Computed values

We ran DFT (PBEsol) on an atomic P adsorbate on the (0001)-oriented surface of ruthenium metal (space group P63/mmc) (hcp-hollow adsorption of P at the close-packed B ledge (triangular riser), binding to 1 Ru in the edge row and 2 in the terrace, line density 1/(8.1 Å), unreconstructed (01-19) vicinal face, terraces of mean width 10.5 Å bounded alternately by A and B ledges) (remark: not checked against measurements; on a coarse k-mesh; may be a saddle) and found that its relative energy (lowest-energy step site set to zero) is 0.70 eV.